Au2InGaSe4 [I-42m] by HSE06 => formation energy -0.39 eV/atom
Ru6Ge2Si [P-6] by MACE-MPA-0 (machine-learned potential) => formation energy -0.06 eV/atom
Cd5Se3Te2 [Immm] by WC => formation energy -0.39 eV/atom
Ba2NbSnO6 [Fm-3m] by r²SCAN+D3(BJ)-ATM => formation energy -2.75 eV/atom
Sc2WMo [P4mm] by r2SCAN => formation energy 0.05 eV/atom
Sc2SnC [R-3m] by SevenNet-0 (machine-learned potential) => formation energy -0.74 eV/atom
Ti2VSi2Ge [Cmmm] by HSE06 (remark: doubtful: it includes the strain energy of another functional's geometry) => formation energy -0.47 eV/atom
Y2ScAg3 [P4/mmm] by r2SCAN => formation energy -0.32 eV/atom
VTa4NbC6 [P3m1] by PBEsol => formation energy -0.63 eV/atom
Ba2TiZrO6 [Amm2] by HSE06 => formation energy -3.38 eV/atom
InGeI2Br [Cm] by r2SCAN => formation energy -0.59 eV/atom
TaAl5 [Cm] by r²SCAN+D3(BJ)+SOC => formation energy -0.13 eV/atom